DFT results

We ran HSE on Mg2Ni(SeO3)2Cl2 [C2/m] and found that its computed min. direct gap is 4.38 eV. When orthorhombic Sr₂ZnSbAs [Cmc2₁] is calculated with HSE, the computed min. direct gap is 1.37 eV, the computed fundamental gap including spin–orbit effects is 0.63 eV and the computed minimum vertical band gap in the presence of SOC is 1.31 eV. When triclinic C₁₃H₁₁Cl₂NO₂S [P1̄] is calculated with HSE, the computed min. direct gap is 4.31 eV and the computed fundamental gap including spin–orbit effects is 4.27 eV. We ran HSE on cubic Si₃Cl₈ [F4̄3c] and found that its computed min. direct gap is 5.90 eV and its computed fundamental gap including spin–orbit effects is 5.89 eV. When Rb2Na2CeS4 [C2/m] is calculated with HSE, the computed min. direct gap is 2.31 eV, the computed fundamental gap including spin–orbit effects is 2.06 eV and the computed minimum vertical band gap in the presence of SOC is 2.22 eV. We ran r²SCAN+rVV10 on orthorhombic K₅SbO₄Br₂ [Amm2] and found that its computed min. direct gap is 2.98 eV and its computed fundamental gap including spin–orbit effects is 2.80 eV. We ran r²SCAN+rVV10 on K2TlRhCl6 [R-3] and found that its computed min. direct gap is 1.93 eV and its computed fundamental gap including spin–orbit effects is 1.70 eV. We ran HSE on TaFeOsAl [F-43m] and found that its computed min. direct gap is 1.49 eV, its computed fundamental gap including spin–orbit effects is 1.14 eV and its computed minimum vertical band gap in the presence of SOC is 1.45 eV.